{"formula": "HiPr-amd adsorbed on Al/Cu-terminated θ-CuAl2(101)", "case": "HiPr-amd: N,N'-diisopropylacetamidine", "xc": "optB88-vdW//rev-vdW-DF2", "remark": "the same calculation in rev-vdW-DF2 missed its lab check on binding energies", "harmonic Gibbs free energy of adsorption at 10 Pa and 200 °C [eV]": -0.03, "harmonic Gibbs free energy of adsorption at 10 Pa and 300 °C [eV]": 0.27, "harmonic Gibbs free energy of adsorption at 10 Pa and 400 °C [eV]": 0.56}